DFT results

compound	space group	theory	a-axis lattice constant [Å]	unit cell dimension b [Å]	c-axis lattice parameter [Å]
ordered Mg₀.₂₅Zn₀.₇₅Te	#38	HSE06	4.396	8.809	12.47
TiNbWAl9	Cm	r2SCAN	9.275	3.805	11.40